Simulation summary

PBE0-D3(BJ)//ωB97X-D3(BJ) run on gaseous FeCp(SiH3)(CO), name: carbonyl(cyclopentadienyl)(silyl)iron (remark: not checked against measurements) finished: first vertical ionization energy = 7.71 eV, vertical first electron affinity = 1.15 eV, adiabatic electron affinity (AEA) = 1.51 eV, E(neutral) − E(anion) at the anion's equilibrium geometry = 1.68 eV